Calculated properties

[DFT (PBEsol)] SnGeSeTe (space group R3m, rhombohedral), (11-20) slab, 8.5 Å film: conduction band minimum below the vacuum level = 4.1 eV